Task: estimate the r2SCAN+rVV10 result for a KNbO3(001) thin-film capacitor (polar tetragonal P4mm phase) with Co-terminated CoAl(001) electrodes at zero bias (short circuit) (17 cation planes thick, ending in NbO2, CsCl-type CoAl strained to fit the film, abrupt single-domain model, planes counted from the interface that the polarization points away from) (remark: not checked against measurements).
Answer: Fermi-level density of states of cation layer 7 0.00022 per eV per cation, Fermi-level density of states of cation layer 8 3.7e-06 per eV per cation, Fermi-level density of states of cation layer 9 0.00019 per eV per cation, Fermi-level density of states of cation layer 10 9.2e-06 per eV per cation, Fermi-level density of states of cation layer 11 0.00092 per eV per cation and Fermi-level density of states of cation layer 12 6.5e-05 per eV per cation

Task: estimate the r2SCAN+rVV10 result for a shorted capacitor of tetragonal (P4mm) KNbO3 (001) between Ag(001) electrodes (16 cation planes thick, ending in NbO2 below and KO above, fcc Ag strained to fit the film, abrupt single-domain model, polarized toward the top interface, reached by spontaneous reversal from the opposite polarity, planes counted from the interface that the polarization points away from) (remark: not checked against measurements).
Answer: Fermi-level density of states of cation layer 7 0.0051 per eV per cation, Fermi-level density of states of cation layer 8 3.4e-05 per eV per cation, Fermi-level density of states of cation layer 9 8.5e-05 per eV per cation, Fermi-level density of states of cation layer 10 6.5e-07 per eV per cation, Fermi-level density of states of cation layer 11 1.1e-05 per eV per cation and Fermi-level density of states of cation layer 12 2e-07 per eV per cation

Task: estimate the r2SCAN+rVV10 result for a shorted capacitor of wurtzite Al0.67Sc0.33N (0001) between Pt(001) electrodes (8 cation planes thick, ordered alloy with zigzag chains of the rarer cation, fcc Pt strained to fit the film, abrupt single-domain model, planes counted from the interface that the polarization points away from) (remark: not checked against measurements; the electrode is strained by up to 5.8%).
Answer: Fermi-level density of states of cation layer 7 0.011 per eV per cation and Fermi-level density of states of cation layer 8 0.024 per eV per cation

Task: estimate the r2SCAN+rVV10 result for a shorted FeCAP made of (001)-oriented Pca21 Hf0.5Zr0.5O2 and W(110) electrodes (8 cation planes thick, ordered alloy, bcc W strained to fit the film, abrupt single-domain model, polarization counted from cubic fluorite, with Nb in place of all the outermost cations and 1/2 O added for each outermost cation at its top interface, polarized toward the top interface, planes counted from the interface that the polarization points away from) (remark: not checked against measurements).
Answer: Fermi-level density of states of cation layer 7 0.017 per eV per cation and Fermi-level density of states of cation layer 8 0.34 per eV per cation

Q: What does r2SCAN+rVV10 give for (0001)-oriented wurtzite Al0.67Sc0.33N between shorted (110)-oriented molybdenum electrodes (8 cation planes thick, ordered alloy with zigzag chains of the rarer cation, bcc Mo strained to fit the film, abrupt single-domain model, with 1 N added for each outermost cation at its top interface, polarized away from the top interface, planes counted from the interface that the polarization points away from) (remark: not checked against measurements; an electrode reconstructed)?
A: The Fermi-level density of states of cation layer 7 is 0.010 per eV per cation and the Fermi-level density of states of cation layer 8 is 0.049 per eV per cation.

Task: estimate the r2SCAN+rVV10 result for a shorted capacitor of wurtzite Al0.67Sc0.33N (0001) between Re(0001) electrodes (8 cation planes thick, ordered alloy with zigzag chains of the rarer cation, hcp Re strained to fit the film, abrupt single-domain model, planes counted from the interface that the polarization points away from) (remark: not checked against measurements).
Answer: Fermi-level density of states of cation layer 7 0.0098 per eV per cation and Fermi-level density of states of cation layer 8 0.040 per eV per cation

Task: estimate the r2SCAN+rVV10 result for a shorted BaTiO3-based FeCAP (P4mm phase, (001) orientation) with Ag(001) electrodes (16 cation planes thick, ending in TiO2 below and BaO above, fcc Ag strained to fit the film, abrupt single-domain model, polarized toward the top interface, reached by spontaneous reversal from the opposite polarity, planes counted from the interface that the polarization points away from) (remark: not checked against measurements).
Answer: Fermi-level density of states of cation layer 7 0.059 per eV per cation, Fermi-level density of states of cation layer 8 0.00075 per eV per cation, Fermi-level density of states of cation layer 9 0.055 per eV per cation, Fermi-level density of states of cation layer 10 0.00072 per eV per cation, Fermi-level density of states of cation layer 11 0.055 per eV per cation and Fermi-level density of states of cation layer 12 0.00075 per eV per cation

Q: What does r2SCAN+rVV10 give for (0001)-oriented wurtzite Al0.75Sc0.25N between short-circuited silicon-terminated CoSi2(111) electrodes (8 cation planes thick, ordered alloy with zigzag chains of the rarer cation, fluorite-type CoSi2 strained to fit the film, abrupt single-domain model, planes counted from the interface that the polarization points away from) (remark: not checked against measurements; an electrode reconstructed)?
A: The Fermi-level density of states of cation layer 7 is 0.0032 per eV per cation and the Fermi-level density of states of cation layer 8 is 0.023 per eV per cation.

Task: estimate the r2SCAN+rVV10 result for a PbTiO3(001) thin-film capacitor (polar tetragonal P4mm phase) with Co-terminated CoAl(001) electrodes at zero bias (short circuit) (17 cation planes thick, ending in TiO2, CsCl-type CoAl strained to fit the film, abrupt single-domain model, planes counted from the interface that the polarization points away from) (remark: not checked against measurements).
Answer: Fermi-level density of states of cation layer 7 9.7e-06 per eV per cation, Fermi-level density of states of cation layer 8 6.4e-06 per eV per cation, Fermi-level density of states of cation layer 9 1.1e-05 per eV per cation, Fermi-level density of states of cation layer 10 5.3e-05 per eV per cation, Fermi-level density of states of cation layer 11 0.00094 per eV per cation and Fermi-level density of states of cation layer 12 0.00053 per eV per cation

Q: What does r2SCAN+rVV10 give for a shorted PbTiO3-based FeCAP (P4mm phase, (001) orientation) with Pt(001) electrodes (17 cation planes thick, ending in PbO, fcc Pt strained to fit the film, abrupt single-domain model, with Sr in place of all the outermost cations at its top interface, polarized away from the top interface, planes counted from the interface that the polarization points away from) (remark: not checked against measurements)?
A: The Fermi-level density of states of cation layer 7 is 8.5e-07 per eV per cation, the Fermi-level density of states of cation layer 8 is 1e-06 per eV per cation, the Fermi-level density of states of cation layer 9 is 1.5e-07 per eV per cation, the Fermi-level density of states of cation layer 10 is 2.8e-06 per eV per cation, the Fermi-level density of states of cation layer 11 is 2.4e-06 per eV per cation and the Fermi-level density of states of cation layer 12 is 5.8e-05 per eV per cation.

Task: estimate the r2SCAN+rVV10 result for a P4mm KNbO3(001) slab between two LaO-terminated LaNiO3(001) electrodes held at the same potential (17 cation planes thick, ending in NbO2, cubic perovskite LaNiO3 strained to fit the film, abrupt single-domain model, planes counted from the interface that the polarization points away from) (remark: not checked against measurements).
Answer: Fermi-level density of states of cation layer 7 0.30 per eV per cation, Fermi-level density of states of cation layer 8 0.0055 per eV per cation, Fermi-level density of states of cation layer 9 0.57 per eV per cation, Fermi-level density of states of cation layer 10 0.0096 per eV per cation, Fermi-level density of states of cation layer 11 0.86 per eV per cation and Fermi-level density of states of cation layer 12 0.011 per eV per cation

Task: estimate the r2SCAN+rVV10 result for a shorted BaTiO3-based FeCAP (P4mm phase, (001) orientation) with Pt(001) electrodes (9 cation planes thick, ending in TiO2, fcc Pt strained to fit the film, abrupt single-domain model, polarity named as it started, planes counted from the interface that the polarization points away from) (remark: not checked against measurements; the film lost most of its polarization as it relaxed).
Answer: Fermi-level density of states of cation layer 7 0.060 per eV per cation, Fermi-level density of states of cation layer 8 0.011 per eV per cation and Fermi-level density of states of cation layer 9 0.17 per eV per cation